## bare Mo(110), surface Mo atom (bonded to 10 Mo, and to O of the adsorbate; level with the adsorbate-free surface's top heavy atom; one of 2 alike) beside intact adsorbed acetone, coverage 0.89 per nm²
r²SCAN+rVV10 results
lower end of the Mo–Mo bond-length range: 2.63 Å
longest Mo-Mo bond distance: 3.18 Å
Mo–O bond length to the adsorbate: 2.14 Å